Calculated properties

## Si(111) with one F on each top Si atom, etch step (*Si)2SiF2 → the surface without it + SiF2(g) (SiF2 leaving; once the site has reacted with 1 F2), cell area 1.15 nm²
transition-state theory on r2SCAN+rVV10 results
remark: this method missed its lab check on barriers; a lower path may exist; an adsorbed atom starts beneath the surface; the products lie above the transition state
decimal logarithm of the rate constant for surmounting the barrier (s⁻¹) at T = 25 °C: -26.4
decimal logarithm of the rate constant for surmounting the barrier (s⁻¹) at T = 250 °C: -8.4
decimal logarithm of the rate constant for surmounting the barrier (s⁻¹) at T = 600 °C: 1.2

## single P atom on freestanding 1L h-BN with one V_N defect, the relaxed defect's two sides differ, and one is called the upper, where it lands from above
r2SCAN+rVV10 results
highest harmonic wavenumber of the guest with the sheet frozen: 470 1/cm
harmonic vib. freq. of the guest (2nd highest, frozen host): 470 1/cm
3rd largest harmonic wavenumber from the guest-only partial Hessian (sheet fixed): 363 1/cm

## MoO₂Cl₂(ads) → MoOCl₂(ads) + O(ads) on Mo(110) at a NH precoverage of 10.7 nm⁻², A = 1.12 nm²
RPBE//rev-vdW-DF2 results
remark: the layer rearranges into a higher form than its reference, and a lower one may exist
activation barrier relative to the adsorbed reactant: 0.82 eV
apparent activation energy relative to the gas-phase reactant: 0.37 eV
change in transition-state energy from the clean surface, with both energies relative to the gas: 3.18 eV

## Al impurity at the fcc Cu Σ9 (221)[11̄0] symmetric tilt GB, substituted for Cu, areal solute concentration 5.21 atoms/nm²
LAK + Landauer transport results
remark: the same calculation in r2SCAN missed its lab check on pure metals' clean boundaries; the solute hardly binds there; the solute's site lies off the boundary plane; may not be converged
solute-induced increase in specific grain boundary resistance: 0.077 fΩ m²
specific resistance (resistance × area): 0.331 fΩ m²
mean electron reflectivity: 27.4 %
specific Landauer conductance (per unit area): 0.8261 ×10¹⁵ S/m²

## gaseous NBr, name: nitrogen monobromide
ωB97X-D3(BJ) results
distance between the nitrogen and bromine atoms: 1.769 angstrom

## vacancy-compensated Gd-doped Pca2₁ ZrO₂, Gd on 6.25% of cation sites and vacancies on 1.56% of O sites, ε_biax = -2%, (001) film, one Zr₃₀Gd₂O₆₃ SQS, monodomain, axes: 1 long, 3 along P (P = 0 in fluorite)
PBEsol results
remark: not checked against measurements
C11: 343 GPa
C22: 381 GPa
C33: 405 GPa
C23: 153 GPa
C13: 125 GPa
C12: 195 GPa

## gaseous C(OH)2, name: dihydroxocarbon
CCSD(T)//ωB97X-D3(BJ) results
remark: not checked against measurements
ionization energy without geometry relaxation: 9.83 eV
adiabatic IP: 9.08 eV
adiabatic electron affinity for forming the anion as weakly bound fragments: 1.51 eV
E(neutral) − E(anion) at the optimised anion geometry (weakly bound fragments): 1.10 eV

## a-InGaZnO₄ cooled at a rate of 270 × 10¹² K/s, O atom (bonded to 1 In, 1 Ga and 2 Zn at 1.93 to 2.20 Å), non-defective cell, melt-quench realization 7
HSE06 on r2SCAN geometries results
remark: such values missed their lab check; a learned potential made the glass
C_Q(¹⁷O): 4.51 MHz